Calculated properties

The (10-10) surface of Sr6RhSb2 (space group P-62m) (22.5 Å film) was studied in HSE, where its density of states within about 0.2 eV of the Fermi level equals 0.463 states/eV per atom.
Mg2 Pt5 Sb1 (space group No. 55) was studied in HSE, where its density of states within about 0.4 eV of the Fermi level equals 0.288 states/eV per atom.
Within GGA-PBEsol, Fe1 Pd1 Sb2 Ti2 (space group No. 122) (remark: doubtful) is found to have a hole mass (harmonic mean over directions) of 0.741 m_e.
K2MgZrSe4 (space group P2/m) was studied in r²SCAN, where its energy of formation equals -1.56 eV per atom.
ordered W0.5Mo0.5Ru3 (space group No. 164) was studied in r²SCAN, where its lattice constant a equals 5.464 Å, its lattice constant c equals 8.668 Å, its density equals 13.13 g/cm³, its mean distance to the nearest neighbour equals 2.677 Å and its shortest distance between two atoms equals 2.676 Å.
Neutral antisite thorium on the magnesium sublattice in C15 Mg2Th (Mg-rich case, periodic cell with 24 atoms) was studied in r²SCAN (remark: doubtful), where its defect formation energy equals 0.64 eV.
Within GGA-PBEsol, Au5AgSb (space group P4/mmm) is found to have a density of states within about 0.4 eV of the Fermi level of 0.402 states/eV per atom.
Within BEEF-vdW, Sc substituting for Y in YIr2GaSi (space group P4/nmm) (1 in 8) (remark: doubtful: it includes the strain energy of another functional's geometry) is found to have a substitution energy of 0.39 eV.
Experiment gives Ni1 O3 Ti1 (trigonal, R-3) an ordered moment of 2.2 μB (for Ni, 4.2 K). Ni1 O3 Ti1 (space group No. 161) was studied in DD-r2SCANH (remark: not the ground state), where its calculated widest gap near the Fermi level equals 3.306 eV, its calculated gap between filled and empty levels equals 3.306 eV and its largest spin moment on one atom equals 1.712 μB.
a (110)-oriented Cs1 Mo1 O3 surface (space group No. 11) (8.0 Å thick film) was studied in r²SCAN, where its mean distance to the nearest neighbour equals 2.043 Å, its distance between the film's outermost nuclei equals 7.065 Å and its shortest distance between two atoms equals 1.730 Å.
Tin substituting for nickel in Ni2 O4 Si1 (space group No. 227) (1-in-8 replacement) was studied in LDA+U, where its net spin moment of the cell equals 14 μB and its largest spin moment on one atom equals 1.676 μB.
A 2D form of I6 Li2 Se1 (space group No. 148) (3 monolayers) was studied in HISS+SOC, where its calculated band gap equals 2.45 eV.
A neutral C vacancy in Ti2VCN2 (space group I4mm) (30-atom cell) was studied in r²SCAN, where its density of states within about 0.4 eV of the Fermi level equals 0.447 states/eV per atom.
Within LDA, tin substituting for antimony (next to 3 Ga and 1 In) in Ga7 In1 P6 Sb2 (space group No. 6) (1-in-4 replacement) is found to have a calculated gap between filled and empty levels of 0.000 eV.
Gallium substituting for zinc (4-fold site) in Ba2 In2 Zn3 (space group No. 12) (1-in-12 replacement) was studied in r2SCAN+SOC (remark: doubtful: it includes the strain energy of another functional's geometry), where its substitution energy equals -0.49 eV.
a (101)-oriented Pd1 Rh2 Zn3 surface (space group No. 123) (11.3 Å thick film) was studied in LDA, where its work function equals 4.13 eV.
Within GGA-PBEsol, Ba2Cu2CoO2Se2 (space group I4/mmm) is found to have a lattice constant a of 3.931 Å, a lattice constant c of 20.40 Å, a density of 6.856 g/cm³, a mean distance to the nearest neighbour of 2.350 Å and a mean distance from Se to its 4 nearest neighbours of 2.458 Å.
Within SG4, bismuth substituting for tin in Mo1 Nb1 Sn4 (space group No. 140) (1-in-16 replacement) is found to have a density of states within about 0.4 eV of the Fermi level of 0.593 states/eV per atom.
Within HISS, europium substituting for lanthanum in 3R-LaCuO2 (with 6.25% europium) is found to have a calculated gap between filled and empty levels of 3.786 eV, a net spin moment of the cell of 6 μB and a largest spin moment on one atom of 5.965 μB.
Within HISS, the (10-10) surface of Sc2Co3Si (space group P63/mmc) (8.6 Å film) (remark: doubtful) is found to have a work function of 3.61 eV.
Co1 Mg7 Zn1 (space group No. 174) was studied in PET-OMat-S (machine-learned potential), where its shear modulus (Hill average) equals 22.27 GPa, its Young's modulus (Hill average) equals 56.94 GPa, its highest zone-centre vibration of the computed cell equals 263.1 cm⁻¹, its energy of mixing from CoZn8 and CoMg8 in the P-62m structure equals -30.64 meV/atom, its Poisson's ratio (Hill average) equals 0.278 and its longitudinal speed of sound in a polycrystal equals 5.125 km/s.
Within HSE, a (001)-oriented Pb3 Se1 Sn2 Te4 surface (space group No. 139) (15.8 Å thick film) is found to have an electron affinity of 3.45 eV.
A thin film exposing the (110) face of Ag1 Hf1 Mg1 Zr1 (t ≈ 9 Å, outermost Ag atoms replaced with Zn) was studied in HSE, where its density of states within about 0.2 eV of the Fermi level equals 0.583 states/eV per atom.
Mo2SeTe3 (space group P2/m) was studied in HSE, where its calculated band gap equals 1.08 eV.
Within HISS, a neutral In vacancy (5-fold site) in RbIn4 (space group I4/mmm) (25-atom cell) is found to have a density of states within about 0.4 eV of the Fermi level of 0.340 states/eV per atom.
Within GGA-PBEsol, Al5 As3 Se3 (space group No. 25) is found to have a volume of 23.9 Å³ per atom.
Within GGA-PBEsol, a neutral In vacancy in InN (space group I4/mmm) (under -2.4% of biaxial strain in the (001) plane, 32-atom cell) is found to have a density of states within about 0.4 eV of the Fermi level of 0.419 states/eV per atom.
Within GGA-PBEsol, Ni1 Rh2 Ti1 (space group No. 123) is found to have a density of states within about 0.4 eV of the Fermi level of 0.913 states/eV per atom.
Within SevenNet-l3i5 (machine-learned potential), the (11-20) surface of CdZn2S2Te (space group P3m1) (8.1 Å film) is found to have a surface energy of 0.23 J/m².
Al4 As6 In4 N1 P1 (space group No. 121) was studied in PET-OMat-S+D3(BJ) (machine-learned potential), where its longitudinal speed of sound in a polycrystal equals 4.897 km/s, its transverse speed of sound in a polycrystal equals 2.634 km/s and its elastic Debye temperature equals 306.3 K.
A (110) film of SrTl (about 8 Å thick, with Ba for the outermost Sr) was studied in WC (remark: doubtful), where its density of states within about 0.2 eV of the Fermi level equals 0.530 states/eV per atom.
Within r²SCAN, a neutral vacant magnesium site (site 3 of 4) in Ag4 Ca3 Mg7 (space group No. 12) (supercell of 42 atoms) is found to have a density of states within about 0.4 eV of the Fermi level of 0.491 states/eV per atom.